With HSE06, we obtain for Ge substituting for Si (GeSi) in β-Si$_{3}$N$_{4}$ (P6$_{3}$/m) a distance from the Ge atom to its nearest neighbour, N (charge 0) of 1.81 Å, a displacement of the Ge atom from the lattice site (charge 0) of 0.02 Å, a distance from the Ge atom to its nearest neighbour, N (charge -2) of 1.94 Å and a displacement of the Ge atom from the lattice site (charge -2) of 1.64 Å.